Calculated properties

Task: estimate the RS-DDH result for KCdSbBr₆ [P312, no. 149].
Answer: calculated band-gap energy 4.59 eV

Q: What does PET-OMat-S (machine-learned potential) give for NiB [P63/mmc]?
A: The softest optical mode frequency at q = 0 (negative if unstable) is 200.7 1/cm.

Task: estimate the DFT (r2SCAN) result for SrCaIr₄Ge₄ [Cmmm, no. 65] ((001)-plane biaxial strain: +1%) (remark: without LO-TO splitting).
Answer: highest phonon wavenumber at q = 0 (without LO–TO splitting) 252 1/cm

Q: What does DFT-PBEsol give for SrNiRuGe₂ [I4̄m2, no. 119] ((001)-plane biaxial strain: +3%)?
A: The N(E) within ~0.2 eV of E_F is 0.555 states/eV per atom, the E(ε) − E(0) is 17.40 meV per atom and the ⟨σ_∥⟩ (tension positive) is 4.485 GPa.

Task: estimate the DFT-PBEsol result for WCuNi2 [I-4m2].
Answer: Debye temperature from elastic constants 343.8 K

Task: estimate the M06-2X result for InBP2 [Pmc21] (on the lattice of GaBP2).
Answer: calculated band-gap energy 2.68 eV

Q: What does DFT-PBEsol give for RbNaZn₂P₂ [P3̄m1, no. 164] (remark: doubtful)?
A: The mean high-frequency relative permittivity is 8.810, the average lattice thermal conductivity at room temperature is 3.376 W/mK, the lattice thermal conductivity perpendicular to the c axis at room temperature is 4.584 W/mK, the c-axis κ_lat at room temperature is 0.961 W/mK, the directionally averaged lattice thermal conductivity at room temperature without isotope scattering is 3.474 W/mK and the direction-averaged n(0) is 2.968.

Q: What does r2SCAN+rVV10 give for Ti₄AuAsO₂ [P6̄m2, no. 187] (remark: doubtful: it includes the strain energy of another functional's geometry)?
A: The heat of formation is -1.64 eV per atom.

Q: What does PET-OMAD-S (machine-learned potential) give for InGa₃As₂Sb₂ [Amm2, no. 38]?
A: The atomic volume is 27.0 Å3/atom.

Task: estimate the optB88-vdW result for Ca₃AuN [Pm3̄m, no. 221].
Answer: softest optical mode frequency at q = 0 (negative if unstable) 69.60 1/cm

Task: estimate the DFT (r2SCAN) result for NbGe [P6₃/mmc, no. 194].
Answer: atomic volume 18.1 Å3/atom

Q: What does DFT (r2SCAN) give for MnAlPb [I4mm] (remark: doubtful: it relaxed to a cell whose proportions differ from the given one's by over 8%)?
A: The N(E) within ~0.2 eV of E_F is 0.359 states/eV per atom, the average electron speed at the Fermi level is 8.758 10⁵ m/s, the degree of spin polarisation around E_F is 5.66 % and the maximum site-projected spin moment is 3.873 μB.

Q: What does DFT-PBEsol give for TiZrMoIr [F4̄3m, no. 216]?
A: The N(E) within ~0.2 eV of E_F is 0.833 states/eV per atom, the average electron speed at the Fermi level is 3.650 10⁵ m/s, the Hill shear modulus is 86.39 GPa, the Young's modulus (Voigt–Reuss–Hill average) is 227.4 GPa, the c11 is 354.2 GPa and the c12 is 132.1 GPa.

Task: estimate the Stillinger-Weber (force field) result for Hg5SSe4 [R3m].
Answer: Hill shear modulus 19.74 GPa, Young's modulus (Voigt–Reuss–Hill average) 52.86 GPa, c11 83.66 GPa, c12 41.85 GPa, c13 38.59 GPa and c33 86.33 GPa

Task: estimate the DFT (r2SCAN) result for Sc₃As₂S [P3̄m1, no. 164].
Answer: heat of formation -1.82 eV per atom

Task: estimate the MACE-MPA-0 (machine-learned potential) result for PtNi₂Ga [I4̄m2, no. 119].
Answer: compression modulus 189 GPa